Computed values

Compound; Space group; Case; Method; Remark; Result; lab value
a-HfO₂ with an OH site density of 6.7 sites/nm²; -; "reaction O-H* + HfCp2Me2 → O-Hf(C5H5)2Me* + CH4 (HfCp2Me2 = bis(cyclopentadienyl)dimethylhafnium) at a full inhibitor layer of butanethiol (bound by BuSH + OH* → C4H9S* + H2O; 3.3 per nm²), slab cell with a surface area of 1.19 nm²"; optB88-vdW//r2SCAN+rVV10; "not checked against measurements; a surface atom is drawn up, over an unknown barrier; one patch of a glass that a learned potential made; the separated products may be too high"; reaction energy (from the separated reactants to the separated products) -0.96 eV; -
equilibrium C₃H₆NO₂S⁻(aq) ⇌ C₃H₅NO₂S²⁻(aq) + H⁺(aq); -; ligand, in any protonation state: L-cysteinate; ωB97M-V/SMD//B3LYP-D4 with 12 explicit outer waters; the method's mean absolute error on like measurements is 1.1 log units; "pKa at 25 °C 10.4; standard Gibbs energy of reaction at 25 °C 59.5 kJ/mol"; -
trigonal lanthanum oxide; P3̄m1, no. 164; A-type structure; RPBE; -; "lattice constant a 3.962 Å; lattice constant c 6.287 Å"; a = 3.94 Å (hP5)
a-SiO₂ with an OH site density of 4.1 sites/nm²; -; inhibitor layer of trimethoxy(propyl)silane (bound by Si(nPr)(OMe)3 + H* → SiC5H13O2* + CH4O), slab cell with a surface area of 1.45 nm²; ωB97M-V//r2SCAN+rVV10; "r2SCAN+rVV10 missed its lab check on layers' densities and losses; one patch of a glass that a learned potential made; the slab has a lower form; this layer may not form"; "reaction energy per added molecule (from 0 to 0.7 per nm²) -1.00 eV; reaction energy per added molecule (from 0.7 to 1.4 per nm²) -0.89 eV; reaction energy per added molecule (from 1.4 to 2.1 per nm²) -0.60 eV; reaction energy per added molecule (from 2.1 to 2.8 per nm²) -0.67 eV; reaction energy per added molecule (from 2.8 to 3.4 per nm²) 0.85 eV"; -
zinc-blende GaP; F-43m; vacancy of P, charge +2, spin 1/2, about C3v symmetry, nucleus: P with 4 Ga at 2.35 to 2.36 Å, 5.77 Å from the atom with the most spin, mean of 3 alike; HSE06; this charge is never the stable one; "net spin on the atom (in its Voronoi cell) 0.006 electrons; net p spin on the atom (in its PAW sphere) 0.004 electrons"; -
the gas-phase dissociative ionization e⁻ + PtBr2(CO)2 → PtBr2(CO) + CO⁺ + 2 e⁻; -; -; B2GP-PLYP-D3(BJ)//ωB97X-D3(BJ); not checked against measurements; thermochemical threshold energy at 0 K 15.85 eV; -
the reaction CH3NH* → CH3* + NH* on Mo/N-terminated β-Mo2N(001); -; -; harmonic transition-state theory on rev-vdW-DF2; this method missed its lab check on barriers; "log10 of the forward rate constant in s⁻¹ (200 °C) -2.2; log10 of the forward rate constant in s⁻¹ (300 °C) 0.5; log10 of the forward rate constant in s⁻¹ (400 °C) 2.4; log10 of the backward rate constant in s⁻¹ (300 °C, per site at unit coverages) -5.3"; -
a Ga dangling bond (backed by three N) near the interface of Al2O3 on Al0.25Ga0.75N(0001); -; 0.9 Å into the Al0.25Ga0.75N from interface 1, the Ga face, (0001), of Al0.25Ga0.75N against Al2O3, total charge 0, reaction: Ga• + H2 → Ga-H + H; HSE06; "one path at one site in one model; the end was held apart, and is no minimum; not checked against measurements"; "reverse barrier 0.08 eV; reaction energy (final less initial state) 0.59 eV"; -
amorphous In-Ga-Zn oxide (In:Ga:Zn = 1:3:2); -; "Ga atom (neighbours O at 1.77, 1.79 and 1.82 Å; nearest metal Ga at 3.04 Å; 2.17 Å from the defect) at an O vacancy (charge +1; the missing O was bonded to 2 Ga and 1 Zn; nearest metals Ga at 1.9 Å, Zn at 2.0 Å, Ga at 2.2 Å, Ga at 3.7 Å and Zn at 3.9 Å)"; LAK on r2SCAN geometries; "not checked against measurements; a learned potential made the glass; the isotropic part lacks core polarization; this form is never the stable one in HSE06"; "isotropic ⁶⁹Ga hyperfine coupling 77.0 MHz; principal ⁶⁹Ga hyperfine value (smallest in size) 63.0 MHz; principal ⁶⁹Ga hyperfine value (middle in size) 65.0 MHz; principal ⁶⁹Ga hyperfine value (largest in size) 105 MHz"; -
reactant complex of the gas-phase ligand exchange Pt(CH3)2(cod) + BH3 → PtH(CH3)(cod) + BH2CH3; -; "singlet; cod: 1,5-cyclooctadiene"; ωB97X-D3(BJ); -; "B-C distance (bond that the reaction forms) 2.99 Å; B-C Mayer bond order (bond that the reaction forms) 0.04"; -
amorphous phase of InGaZnO₄ (270 K/ps quench); -; "O atom (bonded to 2 In and 1 Ga; 3.09 Å from the defect) at an O vacancy holding one H (charge -1; as H on metal; the missing O was bonded to 2 In and 2 Zn; nearest metals Zn at 1.8 Å, In at 2.1 Å, Zn at 2.1 Å, In at 2.4 Å and Ga at 3.3 Å)"; r2SCAN; "such values missed their lab check; a learned potential made the glass; it may ionize in a larger cell; metals trap two of the electrons, and in HSE06 such forms are almost never as stable as charge +1"; "quadrupole coupling C_Q of ¹⁷O 4.78 MHz; field-gradient asymmetry η 0.33"; -
the gas-phase dissociative electron attachment e⁻ + BaH2 → BaH⁻ + H; -; -; r2SCAN-D4//ωB97X-D3(BJ); not checked against measurements; thermochemical threshold energy at 0 K 1.76 eV; -
zinc-blende GaAs; F-43m; vacancy of As, charge 0, spin 1/2, about Cs symmetry, nucleus: As with 4 Ga at 2.44 to 2.48 Å, 2.48 Å from the atom with the most spin, mean of 2 alike; PBEsol on HSE06 geometries; this charge is never the stable one; net spin on the atom (in its Voronoi cell) 0.056 electrons; -
decomposition of surface-bound AlHF to surface-bound AlH and fluorine adatom on W(110); -; -; harmonic transition-state theory on rev-vdW-DF2; this method missed its lab check on barriers; "log10 of the forward rate constant in s⁻¹ (200 °C) 0.0; log10 of the forward rate constant in s⁻¹ (300 °C) 2.2; log10 of the forward rate constant in s⁻¹ (400 °C) 3.6; log10 of the backward rate constant in s⁻¹ (300 °C, per site at unit coverages) 10.6"; -
amorphous Si3N4 with 4.3 NH2 and 4.3 NH per nm²; -; "reaction N-[C4H8O]* + Hf(MeCp)2Me(OMe) → N-Hf(MeCp)2(OMe)* + [C4H8O]Me* (Hf(MeCp)2Me(OMe) = methoxo(methyl)bis(methylcyclopentadienyl)hafnium) at a full inhibitor layer of butanal (bound by butanal → C4H8O*; 0.9 per nm²), 1.16 nm² cell, gas at 10 Pa"; transition-state theory on rev-vdW-DF2//r2SCAN+rVV10; "not checked against measurements; a structure isn't fully relaxed; from a constrained structure, not a true saddle; its edge-sharing tetrahedra may be unusually reactive; one patch of a glass that a learned potential made; the final products' energy is unknown; the slab has a lower form; with estimated vibrations"; "log10 of the net rate per site in s⁻¹, ignoring competing reactions (150 °C) -45.0; log10 of the net rate per site in s⁻¹, ignoring competing reactions (250 °C) -37.3; log10 of the net rate per site in s⁻¹, ignoring competing reactions (350 °C) -32.0"; -
dissociation of adsorbed MoI into adsorbed Mo and I on Mo(111); -; -; harmonic transition-state theory on r2SCAN+rVV10//rev-vdW-DF2; the same calculation in rev-vdW-DF2 missed its lab check on barriers; "log10 of the forward rate constant in s⁻¹ (200 °C) 8.7; log10 of the forward rate constant in s⁻¹ (300 °C) 9.3; log10 of the forward rate constant in s⁻¹ (400 °C) 9.7; log10 of the backward rate constant in s⁻¹ (300 °C, per site at unit coverages) 8.4"; -
the CsCl-type NiAl(110) / 6.9 O atoms per nm² / CsCl-type NiAl(110) junction; -; listed from the bottom up, close-packed rows parallel; PBEsol; "the same calculation in r2SCAN missed its lab check; an idealized interface; the parted faces rebuild"; work of separation (at the weakest cut) 2.86 J/m²; -
4H-SiC(0001) with single-bilayer steps and hydrogen passivation everywhere but the reaction site; -; "reaction SiCl2(g) → SiCl2* (addition to dangling bonds; the Si atom bridges the two sites) at two neighbouring atoms of a step's edge (bare C and bare C), lateral cell area of 2.62 nm²"; RPBE//r2SCAN+rVV10; "r2SCAN+rVV10 missed its lab check on barriers; a lower path may exist; a spin crossing wasn't calculated; other bonds change too"; "activation barrier (from the adsorbed state) 0.00 eV; transition-state energy (relative to the separated reactants) -1.39 eV; reverse barrier 0.30 eV"; -
C; Fd-3m; (111) surface, 18.5 Å slab, cut between atomic planes 1.54 Å apart, reconstructed in a cell of 2.52 × 4.36 Å, for the outermost C atom; r2SCAN; -; "Bader charge -0.05 e; shortest C-C distance 1.438 Å; atomic magnetic moment 0.16 μB"; -
single W interstitial in the interior of a freestanding, 2% biaxially compressed 2H-WSe₂ monolayer; -; -; r2SCAN+rVV10; "the same atoms are lower as another defect; not checked against measurements"; binding energy of the free neutral atom to the sheet (positive if bound) 1.63 eV; -
MoF₂(NH₂) + F channel of gas-phase MoF₃(NH₂) dissociation; -; -; PBE0-D3(BJ)//ωB97X-D3(BJ); not checked against measurements; bond dissociation energy at 0 K 4.49 eV; -
clean Ge(001)-2×1; -; "reaction AsH3(g) → AsH2* + H* (dissociative adsorption; AsH2 goes to the Ge atom and H to the Sn atom) at neighbouring atoms of two dimers in one row (bare Ge and bare Sn), 2.56 nm² cell"; r2SCAN+rVV10; -; "zero-point correction to the transition-state energy (relative to the separated reactants) -0.05 eV; zero-point correction to the reaction energy (from the separated reactants to the product) 0.01 eV"; -
the gas-phase dissociative ionization e⁻ + PH2(SiH3) → PH2 + SiH3⁺ + 2 e⁻; -; -; PBE0-D3(BJ)//ωB97X-D3(BJ); not checked against measurements; thermochemical threshold energy at 0 K 11.17 eV; -
diamond cubic Si; Fd-3m; vacancy of Si next to interstitial F, charge -1, spin 1, about C3v symmetry, nucleus: Si with 3 Si at 2.33 to 2.36 Å, with the most spin, mean of 3 alike; DD-PBE0 on HSE06 geometries; -; net spin on the atom (in its Voronoi cell) 0.344 electrons; -
zinc blende AlN with Be on 2.08% of the cation sites and O on 2.08% of the anion sites; -; stress-free, one quasi-random Al47BeN47O cell; PBEsol; not checked against measurements; lattice constant a 4.370 Å; -
orthorhombic disilicon dinitride oxide; Cmc2₁, no. 36; Fe dopant on a Si site, charge -1, spin 5/2, about C1 symmetry, nucleus: O with 1 Si at 1.58 Å and 1 Fe at 1.82 Å, 1.82 Å from the atom with the most spin; HSE06; -; "principal ¹⁷O hyperfine value (smallest in size) -12.5 MHz; principal ¹⁷O hyperfine value (middle in size) -14.4 MHz; principal ¹⁷O hyperfine value (largest in size) -18.6 MHz; core-polarization part of the isotropic ¹⁷O hyperfine coupling 4.35 MHz"; -
polar orthorhombic (Pca21) HfO2 with Ba on 3.12% of the cation sites and compensating vacancies on 1.56% of the O sites; -; (111) film at -2% biaxial strain, one quasi-random Hf31BaO63 cell, uniform polarization reversal with oxygen crossing the cation planes, through Pbcm; r2SCAN+rVV10; not checked against measurements; "switching barrier 138.5 meV per formula unit; energy of the reversed state relative to the start, with the dopants left in place -5.8 meV per formula unit; spontaneous polarization (half the charge switched along c) 62.5 μC/cm²; spontaneous polarization (normal to the film) 37.2 μC/cm²"; -
bare Co(0001); -; "reaction Ru(EtCp)2 → C14H17Ru* + H* (by C-H scission; Ru(EtCp)2 = bis(ethylcyclopentadienyl)ruthenium) at a full inhibitor layer of butanethiol (bound by BuSH → C4H9S* + ½ H2; 6.1 per nm²), less one molecule per cell,, 1.47 nm² cell, gas at 10 Pa"; transition-state theory on r2SCAN+rVV10; "not checked against measurements; an unconfirmed saddle; assumes that the H is carried off; with estimated vibrations"; "log10 of the net rate per site in s⁻¹, ignoring competing reactions (150 °C) -13.4; log10 of the net rate per site in s⁻¹, ignoring competing reactions (250 °C) -11.1; log10 of the net rate per site in s⁻¹, ignoring competing reactions (350 °C) -9.5"; -
freestanding ZrO₂ membrane with (001) faces and 6 cation layers, derived from the polar oIII polymorph (Pca2_1); -; NH-for-O substitution on both sides, 1 per side per 27 Å² cell, polar c-axis, sides named by the as-cut polarization direction; r2SCAN on r2SCAN+rVV10 geometries; "not checked against measurements; the film left that phase as it relaxed, and what it became depends on the search; rough, as the bare film leaves this phase"; energy change from the bare film (per O replaced by NH, taking up NH3 and giving off H2O, negative if favorable) 0.900 eV; -
gas-phase reaction HF + Si(OCH3)(OSiH3)3 → Si(OH)(OSiH3)3 + CH3F; -; "second reactant: a molecular model of a methoxy group; surface modeled: silica"; ωB97X-D3(BJ); -; "H-O distance (new bond in the first product) 0.96 Å; H-O Mayer bond order (new bond in the first product) 0.93; C-F distance (new bond in the second product) 1.39 Å; C-F Mayer bond order (new bond in the second product) 0.86; Hirshfeld charge on the C in the second product -0.01 e"; -
wurtzite ZnO; P63mc; N on O's site, charge -1, no free-carrier scattering, averaged over directions; r2SCAN + T-matrix and Boltzmann transport; "this method missed its lab check on dopants that give free carriers; the defect's scattering is probably a little low"; threshold defect concentration (lowering the lattice thermal conductivity at 300 K by 10%) 1.9e+20 cm⁻³; -
TaF₄* on Al-terminated Al₃Ta(110); -; -; detailed balance with unit sticking on RPBE//rev-vdW-DF2; the same calculation in rev-vdW-DF2 missed its lab check on binding energies; "log10 of the desorption rate constant in s⁻¹ (200 °C) -1.7; log10 of the desorption rate constant in s⁻¹ (300 °C) 1.7; log10 of the desorption rate constant in s⁻¹ (400 °C) 4.0"; -